Computed values

## Ag2AlBTe4 (space group I-4)
LDA results
remark: doubtful: it includes the strain energy of another functional's geometry
E_form: -0.03 eV per atom

## Hf4GaPb (space group I422)
HSE results
E_form: -0.27 eV per atom

## Hg7S4Te3 (space group R3m)
LDA results
remark: doubtful: it includes the strain energy of another functional's geometry
E_form: -0.17 eV per atom

## TiIn4N5 (space group I-4m2)
vdW-DF results
E_form: -0.33 eV per atom

## CdRuF6 (space group R-3)
LDA results
E_form: -2.25 eV per atom

## Ca4P2ClI (space group R-3m)
PET-OMat-S (machine-learned potential) results
E_form: -1.60 eV per atom

## Ba2CuAl (space group R3m)
HSE results
E_form: -0.13 eV per atom

## TiMoRu3Ir3 (space group P4mm)
GGA-PBEsol results
E_form: -0.33 eV per atom

## CaLa2Ir (space group R-3m)
r2SCAN+rVV10 results
remark: doubtful: it includes the strain energy of another functional's geometry
E_form: -0.46 eV per atom

## In5P3As2 (space group C2)
SCAN+rVV10 results
E_form: -0.31 eV per atom

## Al6N2P2SbAs (space group P1)
optB88-vdW results
remark: doubtful: it includes the strain energy of another functional's geometry
E_form: -0.70 eV per atom

## ZnAl2GeN4 (space group I-42m)
r²SCAN results
E_form: -0.98 eV per atom

## CaMgNb2B8 (space group Immm)
HSE results
E_form: -0.55 eV per atom

## Zr2PtS4Se2 (space group P3m1)
SCAN results
remark: doubtful: it includes the strain energy of another functional's geometry
E_form: -1.36 eV per atom

## TaTiWMo (space group F-43m)
GGA-PBEsol results
E_form: -0.07 eV per atom

## Cd2InN (space group P63/mmc)
r2SCAN+D3(BJ) results
E_form: 0.36 eV per atom

## NiPt2Pd (space group P4/mmm)
LDA results
remark: doubtful
E_form: -0.06 eV per atom

## YNi2In (space group P63/mmc)
LAK results
remark: doubtful: it includes the strain energy of another functional's geometry
E_form: -0.30 eV per atom

## Hf2SnC (space group R3m)
PET-OMAD-S (machine-learned potential) results
E_form: -0.82 eV per atom

## YTeO (space group Cmce)
SevenNet-l3i5 (machine-learned potential) results
E_form: -2.31 eV per atom

## SrSc2O4 (space group Pnma)
HSE results
E_form: -3.51 eV per atom

## KBiTe2 (space group R-3m)
GGA-PBEsol results
E_form: -0.60 eV per atom

## Cs2LiScCl6 (space group Fm-3m)
SCAN results
remark: doubtful: it includes the strain energy of another functional's geometry
E_form: -2.42 eV per atom

## GaVO4 (space group I-4)
GGA-PBEsol results
E_form: -2.19 eV per atom